First-principles data

[PBEsol on HSE06 geometries] hexagonal La2O3 (P-3m1, trigonal), Si(La)-Ge(La), charge -1, spin 1/2, about C1 symmetry, nucleus: Si with 4 O at 1.62 to 1.68 Å and 1 La at 3.22 Å, part of the defect, 4.25 Å from the atom with the most spin (remark: this charge is never the stable one; the isotropic part lacks core polarization): isotropic ²⁹Si hyperfine coupling a = -6.24 MHz, axial ²⁹Si hyperfine coupling b (A∥ = a + 2b) = -0.29 MHz
[HSE06 on r2SCAN geometries] In-Ga-Zn oxide (amorphous, 2:3:1 metal atomic ratio), O atom (bonded to 2 Ga and 1 Zn; 2.97 Å from the defect) at an O vacancy (charge +2; the missing O was bonded to 2 In, 1 Ga and 1 Zn; nearest metals In at 2.3 Å, In at 2.6 Å, Zn at 2.7 Å, Ga at 2.7 Å and In at 3.4 Å) (remark: such values missed their lab check; a learned potential made the glass): quadrupole coupling C_Q of ¹⁷O = 6.25 MHz
[DD-PBE0 on r2SCAN geometries] an extra Ni atom in amorphous SiO2 with one OH group to six Si, charge 0, mean over cells (remark: not checked against measurements; the glass is a bond-switching model; a lower path may be missing): barrier to migrate 10 Å from its lowest site = 2.32 eV
[RPBE] a Si dangling bond (backed by one Ge, one O and one Si) near the interface of SiO2 on Si0.5Ge0.5(001) strained to Si, 0.7 Å into the Si0.5Ge0.5 from interface 2, total charge 0, reaction: Si• + HF → Si-F + H (remark: one path at one site in one model; the released atom ends up bonded, not free; an end point may not be fully relaxed; more than one step, with one saddle converged; not checked against measurements): energy of the transition state relative to the neutral dangling bond alone and HF in the gas = 0.97 eV